DFT (PBEsol) run on TiW₇ in P4̄m2, Re_W center (site 2 of 3), 1-in-28 replacement finished: DOS near EF (about ±0.4 eV) = 0.613 states/eV per atom
DFT (r2SCAN) run on NiZn₂Al₆ in P31m, V_Zn⁰ center, calculated in a cell of 27 atoms finished: DOS near EF (about ±0.4 eV) = 0.347 states/eV per atom